LaYW2N6 (space group Amm2); MS2 (remark: doubtful: it includes the strain energy of another functional's geometry); mixing energy relative to YWN<sub>3</sub> and LaWN<sub>3</sub> in the Cmcm structure: 16.74 meV atom⁻¹